optPBE-vdW gives Sr4OSe3 (R-3m) a mean electron mass of 0.43 electron masses.